Simulation summary

## MgHfAu₂ [Fm-3m]
r²SCAN results
mean atomic volume: 18.4 Å3/atom

## Pd₂AuIn₂ [P3m1]
SCAN results
theoretical VBM–CBM gap: 0.00 eV